DFT results

- sp²-bonded a-BN with one extra Ag atom, in charge state +1, mean value across supercells: r2SCAN+rVV10 on r2SCAN geometries (remark: not checked against measurements; the glass is a bond-switching model) barrier for 10 Å migration out of its deepest site 1.58 eV
- a single Y adatom on bare θ-TaN(0001), ending in Ta: transition-state theory on RPBE with rev-vdW-DF2's prefactor (remark: the same calculation in r2SCAN+rVV10 missed its lab check on barriers) single-path hopping rate in the most favourable direction at 25 °C 2.8e+10 s⁻¹, single-path hopping rate in the most favourable direction at 100 °C 6.4e+10 s⁻¹
- Re_4/GaN(10-10) (clean surface), without surface reaction: HSE06+D3(BJ)//r2SCAN+rVV10 (remark: the same calculation in r2SCAN+rVV10 missed its lab check) relative energy of the upright or heaped isomer with respect to the flat-lying isomer 0.54 eV
- H-precovered AlN(0001), reaction site excepted, reaction C2H5* → H* + C2H4(g) (β-hydride elimination; the group's β H atom goes to a surface Al atom that is two bonds from its site) at two neighbouring top atoms (Al-C2H5 and Al-H), θ(H) = 3/4, in-plane cell area 1.00 nm²: transition-state theory on HSE06-D3(BJ)//r2SCAN+rVV10 (remark: not checked against measurements; the products lie above the transition state) log k (base 10, s⁻¹), 1100 °C 10.1, log k (base 10, s⁻¹), 1350 °C 10.6, log k (base 10, s⁻¹), 1600 °C 11.0
- cubic OsSi (Pm-3m), free-standing (110) nanofilm (thickness 2.91 nm), 14-atomic-layer film with current flowing along [001] at 300 K: PBEsol on rescaled r2SCAN geometries (remark: not checked against measurements) width-normalized ballistic conductance 20.6 G₀/nm, ballistic conductance per unit cross-sectional area 0.549 ×10¹⁵ S/m², specific ballistic conductance (G/A) divided by its bulk value 1.23, conductivity relative to bulk at the same constant relaxation time 0.870
- amorphous multicomponent oxide with In, Ga and Zn cations in a mole ratio of 2:3:1, O atom (neighbours In at 2.08 Å (which has 6 O), In at 2.13 Å (5 O), In at 2.14 Å (6 O)), defect-free, melt-quenched sample 1, broadened by 1 eV, energy scale aligned to the experimental peak of ZnO: LAK with a full core hole on r2SCAN geometries (remark: such values missed their lab check; a learned potential made the glass) oxygen K-edge XAS onset (0.25 Mb cross-section threshold) 531.11 eV, intensity-weighted mean energy of the O K-edge absorption (528–548 eV) 538.25 eV, energy of the 1st of 2 peaks in the oxygen K-edge X-ray absorption spectrum 532.5 eV, O K-edge NEXAFS peak energy (2nd peak out of 2) 536.3 eV
- H/diamond(111) (one H on each outermost C), band of the antisymmetric C-H stretch of CH3 bonded to N (the higher in wavenumber of 2 such; 3 modes per cell) at the reacting site after the step C-H* + Hf(NMe2)4 → C-Hf(NMe2)3* + HNMe2, 0.9 nm² surface cell: PBEsol (remark: the product may have lower forms) intensity-weighted average harmonic wavenumber 2975 cm-1
- oxygen-deficient, aluminum-doped ZrO2 in the polar Pca21 structure (compensating vacancies on 1.56% of O sites, dopants on 6.25% of cation sites and filling adjacent cation layers one by one along the c axis), Zr30Al2O63 cell at zero stress, coherent polarization reversal along the Pbcm pathway, O ions moving across the cation planes: r2SCAN+rVV10 (remark: this method missed its lab check; real films switch at far lower fields) intrinsic coercive field from the maximum slope of the switching path, forward 10.2 MV/cm, intrinsic coercive field for backward switching, from the steepest slope of the energy path 10.2 MV/cm